When Ta substituting for Ru at the Σ3 (111)[1-10] symmetric tilt grain boundary in CsCl-type RuAl (3.24 solute atoms per nm²) is calculated with DFT-r2SCAN, the nearest-neighbour Ta–Ru spacing (minimum) is 2.38 Å, the nearest-neighbour Ta–Al spacing (minimum) is 2.70 Å, the net Bader charge of the Ta solute atom is 0.72 e and the segregation-induced normal expansion of the grain boundary, relative to the undecorated boundary is 0.14 Å.